First-principles data

When MgGeO<sub>3</sub> (space group Cm, No. 8) is calculated with r2SCAN, the a-axis length is 12.41 angstrom, the lattice parameter b is 2.970 angstrom, the c-axis lattice parameter is 6.004 angstrom, the crystal density is 4.485 g cm⁻³, the mean nearest-neighbor separation is 1.826 angstrom and the cell angle beta (conventional cell) is 104.1 deg. As measured, MgGeO3 (ilmenite, R-3) has a density of 4.97 g/cm³.
When SiHfCN (space group P4/mmm, No. 123) is calculated with MACE-MPA-0 (machine-learned potential), the E<sub>form</sub> is -0.33 eV atom⁻¹.
When a two-dimensional crystal of TiOCl (isotropic in-plane strain of -1.2%) is calculated with PBEsol, the theoretical VBM–CBM gap is 0.00 eV.
We ran PBEsol on SnSi4C5 (space group R3m) (-1.5% uniaxial strain along [11-20]) and found that its c-axis lattice parameter is 39.25 angstrom, its crystal density is 4.283 g cm⁻³, its mean nearest-neighbor separation is 1.900 angstrom, its shortest C–X distance (X in the first shell) is 1.842 angstrom, its largest C–ligand distance in the first coordination shell is 2.046 angstrom and its average lateral strain is 0.244 %.
We ran rSCAN on SnRu<sub>2</sub>PbO<sub>6</sub> (space group R3, No. 146) (remark: doubtful) and found that its electronic density of states near the Fermi level (within about 0.2 eV) is 0.248 states/eV per atom.
When ZrHf<sub>2</sub>O<sub>6</sub> (space group P-3m1, No. 164) is calculated with HSE06@PBE, the theoretical smallest direct gap is 5.570 eV.
When SnSe2 (space group Pa-3) is calculated with revPBE+D3(BJ), the E − E_1T is 198.9 meV/atom.
When Pt<sub>6</sub>MoNb (space group P-6m2, No. 187) (ε = +2% along [0001], all other strain components zero) is calculated with rev-vdW-DF2, the electronic density of states near the Fermi level (within about 0.2 eV) is 0.596 states/eV per atom, the E<sub>strained</sub> − E<sub>unstrained</sub> is 8.102 meV/atom and the longitudinal stress in uniaxial tension (+) or compression (−) is 8.130 GPa.
When Li<sub>2</sub>HOI (space group Pnma, No. 62) is calculated with WC (remark: doubtful: it includes the strain energy of another functional's geometry), the E<sub>form</sub> is -1.52 eV atom⁻¹.
We ran LDA on WO<sub>2</sub>F<sub>2</sub> (space group Pmc2<sub>1</sub>, No. 26) (biaxial ε<sub>∥</sub> = +1%, (100) plane) (remark: doubtful) and found that its electron band mass is 0.72 m₀.
When 14H-SiC (biaxial ε<sub>∥</sub> = +1.5%, (10-10) plane) is calculated with PBEsol, the electron band mass is 0.46 m₀. In the lab, unstrained SiC (phase not stated) shows an electron mass of 0.6 m_e.
We ran PBE+D4 on Se (space group Pbam) and found that its electronic density of states near the Fermi level (within about 0.2 eV) is 0.494 states/eV per atom and its relative total energy (P3121 phase taken as zero) is 102.2 meV/atom.